Simulation summary

Compound, Case, Functional, Remark, Result
"thermal-mode ALD Mo on Mo(110) (precursor: MoI4, co-reactant: CH3OH)", "doses: 10 Pa for 2 s then 100 Pa for 10 s, with 5 s purges", a mean-field microkinetic model on RPBE//rev-vdW-DF2 (worse than guessing on published processes), "this model missed its lab check; no growth of Mo; that may be false, as this functional puts deposition too far uphill", net Mo growth per cycle (100 °C) 0.0054 atoms/nm²
"three-pulse thermal ALD process for MoSi2 with MoBr4 first, SiHCl3 second and H2 third on Si-terminated tetragonal MoSi2(112)", "doses: 10 Pa for 2 s then 100 Pa for 10 s then 100 Pa for 10 s, with 5 s purges", a mean-field microkinetic model on r2SCAN+rVV10//rev-vdW-DF2 (worse than guessing on published processes), "this model missed its lab check; growth from the precursor alone may be false; no growth of MoSi2; that may be false, as this functional puts deposition too far uphill; not yet steady; the outcome rests on a by-product's vapour pressure, which is very unsure", net Mo growth per cycle (400 °C) 0.045 atoms/nm²; net Si growth per cycle (400 °C) 0.014 atoms/nm²